Calculated properties

formula; system; method; remark; result
amorphous InGaZnO4 (cooled at 3 K/ps); "O atom (bonded to 1 Ga and 3 Zn; 3.16 Å from the defect) at an O vacancy holding one H (charge +1; as H on metal; the missing O was bonded to 2 Ga and 1 Zn; nearest metals Ga at 1.7 Å, Zn at 1.8 Å, Ga at 2.1 Å, Zn at 3.6 Å and In at 3.6 Å)"; HSE06 on r²SCAN geometries; "such values missed their lab check; a learned potential made the glass; includes a lasting rearrangement of the glass"; quadrupole coupling C_Q of ¹⁷O -2.35 MHz
amorphous phase of In-Ga-Zn-O with 3:1:2 cation stoichiometry; "O atom (bonded to 2 Ga and 1 Zn; 3.15 Å from the defect) at an O vacancy (charge +2; the missing O was bonded to 2 In and 2 Zn; nearest metals Zn at 2.1 Å, In at 2.4 Å, In at 2.5 Å, Zn at 2.5 Å and In at 3.2 Å)"; LAK on r²SCAN geometries; "such values missed their lab check; a learned potential made the glass"; quadrupole coupling C_Q of ¹⁷O 3.79 MHz
amorphous phase of In-Ga-Zn-O with 5:1:3 cation stoichiometry; "O atom (of a hydroxyl; neighbours Zn at 2.06 Å (which has 5 O), In at 2.17 Å (6 O), In at 2.39 Å (5 O); H at 1.015 Å; 1.01 Å from the defect) at interstitial H (charge -1; as a hydroxyl; nearest metals Zn at 2.4 Å, In at 2.6 Å, In at 2.7 Å, In at 2.7 Å and In at 2.8 Å)"; r2SCAN; "such values missed their lab check; a learned potential made the glass; it may ionize in a larger cell; metals trap two of the electrons, and in HSE06 such forms are almost never as stable as charge +1"; "quadrupole coupling C_Q of ¹⁷O -3.01 MHz; field-gradient asymmetry η 0.58"
amorphous phase of In-Ga-Zn-O with 10:1:1 cation stoichiometry; "O atom (bonded to 4 In; 2.49 Å from the defect) at an O vacancy (charge +2; the missing O was bonded to 3 In; nearest metals In at 2.1 Å, In at 2.3 Å, In at 2.5 Å, In at 2.9 Å and In at 3.4 Å)"; LAK on r²SCAN geometries; "such values missed their lab check; a learned potential made the glass; the sign means little, as η is near 1"; quadrupole coupling C_Q of ¹⁷O -1.37 MHz
amorphous phase of In-Ga-Zn-O with 4:1:1 cation stoichiometry; "O atom (bonded to 3 In; to 3 In and 1 Zn without the defect; 3.92 Å from the defect) at an O vacancy holding two H (charge 0; as two H on metals; the missing O was bonded to 3 In and 1 Zn; nearest metals In at 2.1 Å, In at 2.1 Å, In at 2.1 Å, In at 3.3 Å and In at 3.8 Å)"; LAK on r²SCAN geometries; "such values missed their lab check; a learned potential made the glass; includes a lasting rearrangement of the glass"; quadrupole coupling C_Q of ¹⁷O 4.35 MHz
glassy In2O3; O atom (bonded to 4 In at 2.12 to 2.28 Å), defect-free, quenched sample 4; r²SCAN with semicore states; "such values missed their lab check; a learned potential made the glass"; quadrupole coupling C_Q of ¹⁷O -3.12 MHz
amorphous Ga-Zn oxide (Ga:Zn = 1:1); "O atom (bonded to 2 Ga and 1 Zn; 3.47 Å from the defect) at an O vacancy (charge 0; the missing O was bonded to 2 Ga and 2 Zn; nearest metals Zn at 1.7 Å, Ga at 1.8 Å, Ga at 1.8 Å, Zn at 2.6 Å and Zn at 3.1 Å)"; HSE06 on r²SCAN geometries; "such values missed their lab check; a learned potential made the glass"; quadrupole coupling C_Q of ¹⁷O 6.21 MHz
amorphous phase of In-Ga-Zn-O with 2:2:1 cation stoichiometry; O atom (bonded to 1 In and 2 Ga at 1.80 to 2.25 Å), defect-free, quenched sample 3; r2SCAN; "such values missed their lab check; a learned potential made the glass"; "quadrupole coupling C_Q of ¹⁷O 4.43 MHz; field-gradient asymmetry η 0.49"
amorphous In-Ga oxide (In:Ga = 1:5); "O atom (bonded to 1 In and 3 Ga; 3.56 Å from the defect) at interstitial H (charge -1; as a hydroxyl; nearest metals Ga at 2.4 Å, Ga at 2.7 Å, In at 2.7 Å, Ga at 2.9 Å and Ga at 3.6 Å)"; LAK on r²SCAN geometries; "such values missed their lab check; a learned potential made the glass; metals trap two of the electrons, and in HSE06 such forms are almost never as stable as charge +1; includes a lasting rearrangement of the glass"; quadrupole coupling C_Q of ¹⁷O 1.66 MHz
amorphous phase of In-Ga-Zn-O with 2:1:1 cation stoichiometry; "O atom (bonded to 2 In and 1 Zn; 3.20 Å from the defect) at an O vacancy (charge +2; the missing O was bonded to 2 In, 1 Ga and 1 Zn; nearest metals In at 2.1 Å, Zn at 2.4 Å, Ga at 2.4 Å, In at 2.7 Å and In at 3.5 Å)"; LAK on r²SCAN geometries; "such values missed their lab check; a learned potential made the glass; the structure isn't a minimum in HSE06"; quadrupole coupling C_Q of ¹⁷O 6.00 MHz
amorphous phase of In-Ga-Zn-O with 1:1:2 cation stoichiometry; "O atom (bonded to 2 In and 1 Ga; to 2 In, 1 Ga and 1 Zn without the defect; 2.78 Å from the defect) at an O vacancy holding one H (charge +1; as H on metal; the missing O was bonded to 1 In, 1 Ga and 2 Zn; nearest metals Zn at 2.0 Å, Zn at 2.0 Å, In at 2.2 Å, Ga at 2.5 Å and Zn at 3.4 Å)"; HSE06 on r²SCAN geometries; "such values missed their lab check; a learned potential made the glass"; quadrupole coupling C_Q of ¹⁷O 3.73 MHz
amorphous phase of In-Ga-Zn-O with 2:1:2 cation stoichiometry; "O atom (bonded to 1 In and 2 Zn; 2.69 Å from the defect) at interstitial H (charge -1; as a hydroxyl; nearest metals Zn at 2.6 Å, In at 2.7 Å, In at 2.7 Å, Zn at 2.9 Å and In at 2.9 Å)"; r2SCAN; "such values missed their lab check; a learned potential made the glass; it may ionize in a larger cell; metals trap two of the electrons, and in HSE06 such forms are almost never as stable as charge +1"; "quadrupole coupling C_Q of ¹⁷O 3.58 MHz; field-gradient asymmetry η 0.71"